First-principles data

We ran phonons at Γ and the response to a field (r²SCAN+rVV10) on ottemannite Sn2S3 and found that its total (electronic + ionic) dielectric constant passed to AMSET is 19.0 and its polar phonon effective energy ħω_eff is 25 meV.